According to PBEsol+DMFT, CaMnRhAs2 (F222) has a largest screened d-shell local moment in the paramagnetic phase of 1.348 μ_B, a maximum instantaneous local moment of a d shell of 2.374 μ_B and a quasiparticle mass enhancement factor m*/mb of 2.124.

According to GGA-PBEsol, ZrCuAg2 (I4/mmm) has an atomic volume of 16.7 Å³ per atom.

In experiments on BiCrO3 (C2/c), the saturation moment per atom is 0.01 μB (in a saturating field, approximate weak net moment of antiferromagnet, below 120 K). According to PBEsol+SOC, BiCrO3 (bismuth chromite) (R-3c) (remark: not the ground state) has a magnetization M of 0.60 μB per atom.

According to r²SCAN, Hf2CS (R-3m) (on the lattice of Hf2CSe) has a calculated E_gap of 0.00 eV.

At the r²SCAN+SOC level, LaScGa2 (P4/mmm) (-0.5% uniaxial strain along [001]) shows an atomic volume of 22.4 Å³ per atom.

According to GGA-PBEsol, MoFe3 (I4/mmm) (remark: doubtful) has a minimum optical phonon frequency ω_min at the Γ point (imaginary modes negative) of 183.4 cm-1.

At the GGA-PBEsol level, Pb4STe3 (C2/m) (+1.5% uniaxial strain along [010]) (remark: without LO-TO splitting) shows a highest phonon wavenumber at q = 0 (without LO–TO splitting) of 156 cm-1.

At the SG4 level, CdHg2MgTe4 (I-4) shows an atomic volume of 34.1 Å³ per atom.

According to GGA-PBEsol, K4IBrCl2F4 (Amm2) has a formation enthalpy of -1.90 eV per atom.

At the HISS level, YNi4Cu (F-43m) shows a density of electronic states g(E) within roughly 0.2 eV on either side of the Fermi level of 0.411 states/eV per atom.

At the GGA-PBEsol level, Ca2Zn2OSe2F2 (I4/mmm) (remark: doubtful: two programs disagree under PBEsol) shows a birefringence (ne − no) of -0.244.

At the PBEsol0 level, Ag2PbSnS2Se2 (C2) shows a calculated E_gap of 1.87 eV.

At the optB88-vdW level, Sc2CoIn (Cmmm) shows a magnetization M of 0.10 μB per atom.

At the r²SCAN level, Ga4P3As (P3m1) (+0.5% biaxial strain in the (11-20) plane) shows an E(ε) − E(0) of 0.608 meV atom⁻¹ and an average in-plane normal stress (+ tensile, − compressive) of 0.929 GPa.

According to SG4, Ru4RhAl5 (P4/m) has a density of electronic states g(E) within roughly 0.2 eV on either side of the Fermi level of 0.688 states/eV per atom.

At the r²SCAN level, Na2Fe2OS2 (I4/mmm) (remark: doubtful: the run may have ended in a false, metastable or unconverged electronic or spin state) shows a density of electronic states g(E) within roughly 0.2 eV on either side of the Fermi level of 0.317 states/eV per atom and a spin polarization ratio near the Fermi energy of -99.82 %.

At the r²SCAN level, LiTlS (P3m1) (+1.12% shear strain between [0001] and [1-100]) (remark: without LO-TO splitting) shows a highest phonon wavenumber at q = 0 (without LO–TO splitting) of 373 cm-1.

At the r²SCAN+D3(BJ) level, NaAgAl2S4 (I-4) (+2% biaxial strain in the (001) plane) shows a calculated E_gap of 2.86 eV.

According to GGA-PBEsol, ScInN2 (R-3m) has an atomic volume of 11.8 Å³ per atom.

At the SCAN level, MgHfCu2 (P4/mmm) (remark: doubtful: it includes the strain energy of another functional's geometry) shows a formation enthalpy of -0.16 eV per atom.

At the HSE level, SrLaAu2Ga2 (P-3m1) shows a density of electronic states g(E) within roughly 0.2 eV on either side of the Fermi level of 0.577 states/eV per atom.

At the rVV10 level, CaNaSCl (R3m) (remark: without LO-TO splitting) shows a highest phonon wavenumber at q = 0 (without LO–TO splitting) of 280 cm-1.

According to PET-OMAD-S (machine-learned potential), LaPtIn3 (I4mm) (+2% biaxial strain in the (001) plane) (remark: doubtful: it relaxed to a cell whose proportions differ from the given one's by over 8%) has an atomic volume of 24.6 Å³ per atom.

According to GGA-PBEsol, Y2Si (Cmcm) has a calculated E_gap of 0.00 eV.

At the PBEsol+DMFT level, TiTaMo4 (Cmmm) shows a calculated E_gap of 0.00 eV.

According to rMS-RPBEl, In3AlBi4 (R3m) has a density of electronic states g(E) within roughly 0.2 eV on either side of the Fermi level of 0.073 states/eV per atom.

At the r²SCAN level, Hf2VMo2 (R-3m) (+1.2% uniaxial strain along [11-20]) shows a minimum optical phonon frequency ω_min at the Γ point (imaginary modes negative) of 119.9 cm-1.

According to r²SCAN+rVV10, Al5NP4 (Imm2) has a formation enthalpy of -0.78 eV per atom.

According to rVV10, Nb2OSe3 (P3m1) (remark: without LO-TO splitting) has a highest phonon wavenumber at q = 0 (without LO–TO splitting) of 432 cm-1.

According to GGA-PBEsol, Y2SiS (C2/m) has a density of electronic states g(E) within roughly 0.4 eV on either side of the Fermi level of 0.253 states/eV per atom and a highest Γ-point phonon frequency of the simulation cell of 315.8 cm-1.

At the WC level, MgCd5S4TeSe (Cm) shows a calculated E_gap of 0.78 eV.

At the optPBE-vdW level, Co2NiAl2 (R3m) shows a formation enthalpy of -0.36 eV per atom.